First-principles data

crystal & functional & ΔE_c (Zn0.1875Mg0.8125S relative to ZnS0.625Te0.375) [eV] & ΔE_v (ZnS0.625Te0.375 relative to Zn0.1875Mg0.8125S) [eV] & calculated E_g(ZnS0.625Te0.375) [eV] & calculated E_g(Zn0.1875Mg0.8125S) [eV] \\
\hline
ZnS0.625Te0.375/Zn0.1875Mg0.8125S heterojunction, coherently strained to (001)-oriented GaAs & HSE06 with spin–orbit coupling & 0.267 & 1.862 & 2.030 & 4.159 \\